DFT results

Within r²SCAN, Sc$_{2}$SrF$_{8}$ [C2/m, monoclinic] is found to have a ΔE$_{f}$ of -4.25 eV per atom.

Within r²SCAN+U, V$_{2}$Gd$_{2}$O$_{7}$ [P$\bar{1}$, triclinic] is found to have a ΔE$_{f}$ of -3.12 eV per atom.

Within r²SCAN, lithium hexahydroxostannate [P2$_{1}$/c, monoclinic] is found to have a ΔE$_{f}$ of -1.48 eV per atom.

In the lab, Ba2SrUO6 (perovskite type) shows a formation enthalpy of -3257.3 kJ/mol (298.15 K, solution calorimetry). Ba2SrUO6 [P21/c] was studied in r²SCAN, where its ΔE$_{f}$ equals -3.35 eV per atom.

NiInGaF6 [P312] was studied in r²SCAN+U, where its ΔE$_{f}$ equals -2.46 eV per atom.

Within r²SCAN, Cu$_{2}$SiSe$_{3}$ [Cmc2$_{1}$, orthorhombic] is found to have a ΔE$_{f}$ of -0.35 eV per atom.

ZnHg$_{2}$O$_{3}$ [Cmc2$_{1}$, orthorhombic] was studied in r²SCAN, where its ΔE$_{f}$ equals -0.70 eV per atom.

In experiments on ZrS2 (P-3m1), the formation enthalpy is -135.3 kcal/mol, or -1.956 eV/atom (298 K). Within r²SCAN+rVV10, ZrS2 [P63mc] is found to have a ΔE$_{f}$ of -1.79 eV per atom.